{"formula": "rock salt CaSe (001)", "case": "17.9 Å thick layer", "xc": "DFT (PBE)", "ionization energy [eV]": 4.80}
{"formula": "ordered Hf0.5Zr0.5STe0.5Se0.5", "case": "2D slab", "xc": "DFT (r2SCAN)", "electron affinity [eV]": 5.22}
{"formula": "tetragonal InSc2YN4", "sg": "No. 119", "case": "with -0.75% equibiaxial strain applied parallel to (001)", "xc": "HSEsol", "theoretical widest gap near the Fermi level [eV]": 1.658, "theoretical gap between filled and empty levels [eV]": 1.658}
{"formula": "YCl3", "sg": "C2/m", "case": "sheet, 2 layers", "xc": "HSE06@PBE", "theoretical smallest direct gap [eV]": 6.435}
{"formula": "rhombohedral Sb2S3", "sg": "No. 166", "case": "I dopant on a S site (I_S) (3-fold site), 1-in-21 replacement", "xc": "DFT (LDA)", "remark": "doubtful: it includes the strain energy of another functional's geometry", "substitution energy [eV]": 0.26}
{"formula": "Hg2AsI", "sg": "R3m", "case": "(11-20) surface, 9.0 Å film", "xc": "DFT (PBEsol)", "electron affinity [eV]": 3.92}
{"formula": "tetragonal RhLaSi3 (100)", "sg": "No. 107", "case": "6.4 Å thick layer", "xc": "SevenNet-0 (machine-learned potential)", "surface energy [J/m2]": 0.97}
{"formula": "TiSnO4", "sg": "I-4m2", "xc": "DFT (PBE)", "lattice constant a [Å]": 3.884, "lattice constant c [Å]": 10.38, "density [g/cm³]": 4.892, "mean distance to the nearest neighbour [Å]": 2.003, "shortest distance between two atoms [Å]": 1.993}
{"formula": "CdHg3Te4", "sg": "P-43m", "case": "As substituting for Te, 6.25% As", "xc": "DFT (PBEsol)", "theoretical gap between filled and empty levels [eV]": 0.000}
{"formula": "monoclinic ordered Hf0.5Zr0.5O2 (001)", "sg": "No. 14", "case": "10.8 Å thick layer", "xc": "DFT (PBEsol)", "theoretical smallest direct gap [eV]": 3.528}
{"formula": "monoclinic Cd5MgO6", "sg": "No. 5", "xc": "DFT (PBEsol)", "mean distance from Cd to its 4 nearest neighbours [Å]": 2.197}
{"formula": "tetragonal RuTiPb2O6", "sg": "No. 87", "case": "F dopant on an O site (F_O) (site 1 of 2), 16.7% F-doped", "xc": "DFT (PBEsol)", "density of states within about 0.4 eV of the Fermi level [states/eV per atom]": 0.364, "spin polarisation near the Fermi level [%]": -42.34, "net spin moment of the cell [μB]": 0.947, "largest spin moment on one atom [μB]": 0.708}
{"formula": "wurtzite MgTe", "sg": "No. 186", "case": "P dopant on a Te site (P_Te), 1-in-18 replacement", "xc": "DFT (PBEsol)", "substitution energy [eV]": 2.10}
{"formula": "2H-TaS2", "sg": "P63/mmc", "case": "sheet, 3 layers", "xc": "vdW-DF-cx", "density of states within about 0.2 eV of the Fermi level [states/eV per atom]": 0.758}
{"formula": "NbPS", "sg": "Immm", "case": "neutral P vacancy, 30-atom cell, from the pure elements", "xc": "PET-OMat-S (machine-learned potential)", "formation energy [eV]": 1.44}
{"formula": "Li2ZnSiGeO6", "sg": "P2", "xc": "MACE-MPA-0 (machine-learned potential)", "formation energy [eV/atom]": -2.20}
{"formula": "trigonal SnTaS2Se2", "sg": "No. 156", "xc": "rev-vdW-DF2", "density of states within about 0.4 eV of the Fermi level [states/eV per atom]": 0.345, "shear modulus (Hill average) [GPa]": 24.08, "Young's modulus (Hill average) [GPa]": 59.92, "elastic constant C11 [GPa]": 127.5, "elastic constant C12 [GPa]": 32.76, "elastic constant C13 [GPa]": 13.29}
{"formula": "monoclinic Al2Ga2SiO8", "sg": "No. 12", "xc": "MACE-MPA-0+D3(BJ) (machine-learned potential)", "volume [Å³/atom]": 10.3}
{"formula": "tetragonal ordered AlAs0.5P0.5", "sg": "No. 115", "xc": "DFT (PBE)", "volume [Å³/atom]": 22.2}
{"formula": "HfO2", "sg": "P42/nmc", "case": "(100) surface, 5.4 Å film", "xc": "HSE06@PBE", "electron affinity [eV]": 1.73, "experiment": "HfO2 (phase not stated): electron affinity = 2.5 eV"}
{"formula": "BC8 Si", "case": "neutral O interstitial (O_i), 32 atoms/cell", "xc": "DFT (PBE)", "theoretical gap between filled and empty levels [eV]": 0.000}
{"formula": "monoclinic Pt2GeCO2", "sg": "No. 7", "xc": "DFT (PBEsol)", "formation energy [eV/atom]": -0.41}
{"formula": "ferroelectric TaLiO3", "sg": "No. 161", "xc": "DFT (PBEsol)", "theoretical widest gap near the Fermi level [eV]": 3.700, "theoretical gap between filled and empty levels [eV]": 3.700, "experiment": "band gap = 4.8 eV"}
{"formula": "C15 Zn2Mg", "sg": "No. 227", "case": "Li dopant on a Zn site (Li_Zn), 1-in-16 replacement", "xc": "DFT (PBE)", "remark": "doubtful", "substitution energy [eV]": -0.35}